## amorphous InGaZnO4 of low density (4.75 g/cm³), O atom (bonded to 2 In and 1 Ga; to 3 In and 1 Ga without the defect; 3.24 Å from the defect) at an O vacancy holding one H (charge -1; as H on metal; the missing O was bonded to 2 In, 1 Ga and 1 Zn; nearest metals Zn at 2.1 Å, Ga at 2.2 Å, In at 2.6 Å, Ga at 3.2 Å and In at 3.2 Å)
r2SCAN results
remark: not checked against measurements; a learned potential made the glass; it may ionize in a larger cell; metals trap two of the electrons, and in HSE06 such forms are almost never as stable as charge +1; includes a lasting rearrangement of the glass; without the cell's charged background, about 0.2 eV higher per unit of positive charge; with the core hole its sign may differ
initial-state O 1s binding-energy shift (relative to its element's mean in the defect-free film): -0.26 eV
initial-state O 1s binding-energy shift (relative to the same atom without the defect): -0.01 eV